DFT results

Task: estimate the r2SCAN+rVV10 result for ordered FeI₂.₅Br₀.₅ (space group Cm, No. 8).
Answer: volume per atom 34.1 A^3/atom